## CsNa2ScCl6 (R3)
r²SCAN results
remark: doubtful
mean electron effective mass: 5.43 m_e

## InAl3GaPAs4 (Cm)
r²SCAN results
remark: doubtful
mean electron effective mass: 0.34 m_e

## SrCd4Se2S3 (Immm)
r2SCAN+rVV10+SOC results
mean electron effective mass: 0.36 m_e

## Li2RbCsBr4 (Amm2)
rSCAN results
mean electron effective mass: 0.39 m_e

## TaIn2AsO8 (Cmmm)
N12 results
remark: doubtful
mean electron effective mass: 0.58 m_e

## TeSeO6 (R-3), 1 + 1 superlattice
TASK results
mean electron effective mass: 0.55 m_e

## Ag4I3Br (I-42m)
LDA results
mean electron effective mass: 0.15 m_e

## TaBaN3 (Cmcm)
BEEF-vdW results
remark: doubtful
mean electron effective mass: 0.57 m_e